First-principles data

HfZrSn4S8Se4 in Cm / PET-OMat-S+D3(BJ) (machine-learned potential) / bulk modulus 40 GPa
RbSrCl3 (rubidium strontium chloride) in Cmcm / PBE / static permittivity 7.1
Mo3B2 in P4/mbm, P substituting for B, 1 in 12 / PBE / density of states within about 0.4 eV of the Fermi level 0.572 states/eV per atom
La2O2Bi2SeS3, sheet / PBE / hole mass (harmonic mean over directions) 0.156 m_e
CrTiCN in P4/mmm, (110) surface, 8.3 Å film / LDA (remark: doubtful) / density of states within about 0.2 eV of the Fermi level 0.750 states/eV per atom
sulvanite-type copper niobium sulfide, neutral niobium vacancy (V_Nb), 32-atom supercell / r2SCAN+rVV10 / net spin moment of the cell 1 μB / largest spin moment on one atom 0.124 μB
Zn2BiSbN4 in I-4m2 / PBE+D3(BJ) / volume 12.4 Å³/atom
Cd-Hf-Re-Fe compound CdHfRe2Fe2 in Pm / r²SCAN (remark: doubtful: it includes the strain energy of another functional's geometry) / energy of formation 0.08 eV/atom
wurtzite AlP in P63mc, (11-20) surface, 5.8 Å film / WC (remark: doubtful: it includes the strain energy of another functional's geometry) / surface energy 0.98 J/m2
orthorhombic barium chloride(010) surface, 4.7 Å thick film / PBEsol / theoretical smallest direct gap 5.669 eV
MoSeTe in Cm, sheet, 1-layer slab / HSE06@PBE (remark: doubtful) / electron affinity 3.01 eV
VWCo2Si2 (vanadium tungsten cobalt silicide) in Pmc21, (010) surface, 20.4 Å thick film / PBEsol / work function 4.48 eV